First-principles data

Ba₂CaPbTi₄O₁₂ (space group I4mm) was studied in RPBE (remark: doubtful: it includes the strain energy of another functional's geometry), where its energy of mixing from BaPbTi2O6 and BaCaTi2O6 in the P4mm structure equals 1.491 meV/atom.